r²SCAN predicts that Chevrel phase CdMo6Se8 has a DOS(EF) of 0.65 per eV per atom.

r²SCAN+rVV10 gives Ca2As2Te in I4/mmm, tetragonal a DOS(EF) of 0.27 per eV per atom.

r²SCAN predicts that Li4Ag4Au in I4/mmm, tetragonal has a DOS(EF) of 0.20 per eV per atom.

r²SCAN predicts that CeIrIn in P-62m, hexagonal has a DOS(EF) of 1.23 per eV per atom.